Ti<sub>3</sub>Se<sub>4</sub> in #35 was studied in DFT (r2SCAN), where its net magnetization equals 0.00 Bohr magnetons per atom.

Within DFT (r2SCAN), HfMnSi in #62 is found to have an atomic volume of 15.6 Å3/atom.

Within DFT (r2SCAN), ScMn2BC in Cmcm (remark: the magnetic order is undecided) is found to have a largest site-resolved magnetic moment of 1.55 Bohr magnetons, a magnetisation μ<sub>0M</sub> of 0.00 T, a magnitude of the spin polarization at the Fermi level of 0.00 % and a lowest energy among non-FM spin configurations, referenced to FM of -67 meV per magnetic atom.

CuAlTeSe in #9 was studied in r²SCAN+rVV10, where its calculated energy gap equals 1.54 eV.